{"formula": "Ta3Nb3W4Mo2", "sg": "I4/mmm", "xc": "WC", "remark": "doubtful: it includes the strain energy of another functional's geometry", "enthalpy of mixing ΔH_mix from the P4/mmm end members Ta3W2Mo and Nb3W2Mo [meV/atom]": -0.071}
{"formula": "Mo2W4Nb5Ta", "sg": "I4mm", "xc": "BLYP", "remark": "doubtful: it includes the strain energy of another functional's geometry", "enthalpy of mixing ΔH_mix from the P4/mmm end members Ta3W2Mo and Nb3W2Mo [meV/atom]": -0.287}